## Cu2HgSiS4 (Pmn21), Cr substituting for Si, 1 in 4
r²SCAN results
lattice constant a: 7.624 Å
lattice constant b: 6.461 Å
lattice constant c: 6.273 Å
mean distance from the doped site to its 4 nearest neighbours: 2.219 Å
change in volume per atom: 0.503 %

## La5AuSn2 (Pbam), Ge substituting for Sn, 1 in 8
r²SCAN results
lattice constant a: 8.334 Å
lattice constant b: 12.98 Å
lattice constant c: 4.859 Å
mean distance from the doped site to its 9 nearest neighbours: 3.373 Å
change in volume per atom: -1.097 %

## Rb3HCl2, (11-20) film, parent-cubic {110} orientation, with a thickness of about 9 Å
GGA-PBEsol results
lattice constant a: 7.789 Å
lattice constant b: 11.07 Å
height between the outermost atoms: 6.874 Å

## tetragonal Pt3Co2 (I4/mmm, #139), Fe at the Co position, sublattice concentration 1/10
GGA-PBEsol results
lattice constant a: 2.688 Å
lattice constant c: 18.59 Å
mean distance from the doped site to its 12 nearest neighbours: 2.646 Å
change in volume per atom: 0.304 %

## tetragonal SnAgMn2Se4 (I-42m, #121)
GGA-PBEsol results
lattice constant a: 5.858 Å
lattice constant c: 11.86 Å

## rhombohedral Al2Ti3 (R-3m, #166), Zr at the Ti position (next to 7 Al and 7 Ti), sublattice concentration 1/21
r²SCAN results
lattice constant a: 4.501 Å
lattice constant c: 14.27 Å
mean distance from the doped site to its 14 nearest neighbours: 3.013 Å
change in volume per atom: 1.142 %

## rhombohedral Ge7S2Se4Te (R3m, #160), Sb at the Te position, sublattice concentration 1/4
r²SCAN results
lattice constant a: 3.898 Å
lattice constant c: 74.74 Å
mean distance from the doped site to its 6 nearest neighbours: 2.911 Å
change in volume per atom: -0.495 %

## triclinic Gd2Ge2O7 (gadolinium pyrogermanate) (P1, #1)
GGA-PBEsol results
lattice constant a: 6.745 Å
lattice constant b: 6.755 Å
lattice constant c: 6.894 Å